Q: What does PBE0 give for In4AlP4As in Cm (on the lattice of In4AlP4Sb)?
A: The theoretical band gap is 1.70 eV.

Task: estimate the HSE06@PBE result for tetragonal Hf3ZrO8 in P-42m, tetragonal (-2% strain applied along the [001] axis).
Answer: theoretical band gap 6.23 eV

Task: estimate the HSE06@PBE result for hexagonal MgY2Te4 in P-6m2, hexagonal.
Answer: theoretical band gap 1.88 eV

Q: What does MS2 give for stannite Cu2CdSnSe4?
A: The theoretical band gap is 0.00 eV.
In the lab, it shows a band gap of 0.9 eV (stannite, 298 K).